Formula; Functional; Remark; Result
monolayer PtSe₂/TaN(100); r2SCAN+rVV10 with HSE06 band edges; "the sheet didn't stay whole; this method failed a lab check: a barrier's change between two contacts, against spectra"; "electron barrier 0.835 eV; hole barrier 0.906 eV"
Y₂C₃(100) [I4̄3d]/CaZrO₃(010) [Pnma] interface; r2SCAN+rVV10 with HSE06 band edges; this method failed a lab check: a barrier's change between two metals on one substrate; "electron barrier 1.18 eV; hole barrier 4.45 eV"
CoSn(0001) [P6/mmm]/Sr₃P₂O₈(0001) [R3̄m] interface; r2SCAN+rVV10 with HSE06 band edges; this method failed a lab check: a barrier's change between two metals on one substrate; "electron barrier 4.55 eV; hole barrier 2.98 eV"
Cu₃Au(100) [Pm3̄m]/Ca₃BN₃(110) [P4/mmm] interface; r2SCAN+rVV10 with HSE06 band edges; this method failed a lab check: a barrier's change between two metals on one substrate; "electron barrier 0.46 eV; hole barrier 0.83 eV"
HfGa₂–CdZnTe₂(001) interface; r2SCAN with HSE06 band edges; this method failed its lab check; "electron barrier 0.87 eV; hole barrier 0.60 eV"
NbN(101̄1) [P6̄m2]/As₂S₃(010) [P2₁/c] interface; r2SCAN+rVV10 with HSE06 band edges; this method failed a lab check: a barrier's change between two metals on one substrate; "electron barrier 1.98 eV; hole barrier 0.72 eV"
Nb3Au2 on InP(001); r2SCAN with HSE06 band edges; this method failed its lab check; "electron barrier 0.40 eV; hole barrier 0.94 eV"
baddeleyite-type HfO₂(1̄11) with a Cr(110) overlayer; r2SCAN+rVV10 with HSE06 band edges; -; electron barrier 1.52 eV
ZrW₂(100) [Fd3̄m]/CaSb₂O₆(101̄2) [P3̄1m] interface; r2SCAN+rVV10 with HSE06 band edges; this method failed a lab check: a barrier's change between two metals on one substrate; "electron barrier 0.41 eV; hole barrier 4.40 eV"
V₂AlC–F-terminated diamond(001) interface; r2SCAN with HSE06 band edges; this method failed its lab check; "electron barrier 1.47 eV; hole barrier 3.83 eV"
HfTe₃(101̄) [P2₁/m]/HfGeTe₄(010) [Cmc2₁] interface; r2SCAN+rVV10 with HSE06 band edges; this method failed a lab check: a barrier's change between two metals on one substrate; "electron barrier 0.44 eV; hole barrier 0.21 eV"
RhTe₂–AlN(0001) interface; r2SCAN with HSE06 band edges; this method failed its lab check; "electron barrier 1.88 eV; hole barrier 3.73 eV"